Computed values

monoclinic AgCuF5 in C2/m by r2SCAN+U+rVV10 → E_form -1.4 eV/atom
monoclinic Tl2NpS2Cl2 in C2/m by r2SCAN+rVV10 → E_form -1.4 eV/atom
monoclinic NaInGe2O6 in C2/c by r2SCAN → E_form -1.8 eV/atom
monoclinic Ba8Pd3Pt2 in C2/m by r2SCAN → E_form -0.6 eV/atom
hexagonal ErAuIn in P-62m by r2SCAN → E_form -0.9 eV/atom
Zr4Pt2O in I4/mmm by r2SCAN → E_form -1.5 eV/atom
monoclinic Rb2NaSbCl6 in P2_1/c by r2SCAN+rVV10 → E_form -1.8 eV/atom
tetragonal LaTiPt2Cu in I-4m2 by r2SCAN → E_form -0.8 eV/atom
orthorhombic Sr3AuZn in Pmmn by r2SCAN → E_form -0.4 eV/atom
triclinic C14H32CaN10O16 in P-1 by r2SCAN+rVV10 → E_form -0.7 eV/atom
orthorhombic Y2AlSi in Pmc2_1 by r2SCAN → E_form -0.7 eV/atom
tetragonal Ca2RhPd3Sn4 in P-4m2 by r2SCAN → E_form -0.7 eV/atom
triclinic C12H4Cl4O2 in P-1 by r2SCAN+rVV10 → E_form -0.1 eV/atom
orthorhombic Ca2La2Mg3 in Cmmm by r2SCAN → E_form -0.1 eV/atom
monoclinic Ti3Mn8In in Cm by r2SCAN → E_form -0.1 eV/atom
orthorhombic Rb7Au5H2 in Immm by r2SCAN → E_form -0.3 eV/atom